Computed values

ZrSn3S8, sheet, +2.4% biaxial strain in its plane by r2SCAN -> electron affinity χ 5.93 eV
HfPtS2Se2, atomically thin sheet by r2SCAN (remark: doubtful) -> electron affinity χ 4.89 eV
KBiCl4, sheet by PBEsol -> electron affinity χ 4.71 eV
Mo3S4Te2, atomically thin sheet, +1.6% uniaxial strain along the shortest lattice vector by PBE (remark: doubtful) -> electron affinity χ 3.39 eV
BiCl3, sheet, -0.8% uniaxial strain in its plane, at right angles to a shortest lattice vector by LDA -> electron affinity χ 4.51 eV
GeBi2Te4, sheet by PBE0@PBE (remark: doubtful) -> electron affinity χ 3.85 eV
AlN, atomically thin sheet by LDA -> electron affinity χ 2.64 eV
Bi2Te3, sheet by HSE06 -> electron affinity χ 4.26 eV
SnSb2Te4, sheet by PBEsol -> electron affinity χ 4.42 eV
Bi2InSbTe6, atomically thin sheet by LDA (remark: doubtful) -> electron affinity χ 5.17 eV
Br2Ni, atomically thin sheet, lattice fixed to that of NiCl2 by TPSS -> electron affinity χ 4.92 eV
MoSSe, atomically thin sheet by PBE -> electron affinity χ 3.97 eV
SeTeTi, atomically thin sheet, lattice fixed to that of ZrSeTe by optB88-vdW (remark: doubtful) -> electron affinity χ 4.54 eV
GaS, sheet by PBEsol -> electron affinity χ 3.70 eV
GeSb2Te4, atomically thin sheet by LDA -> electron affinity χ 4.34 eV
GeSc2Se2Te2, atomically thin sheet by r2SCAN (remark: doubtful) -> electron affinity χ 4.78 eV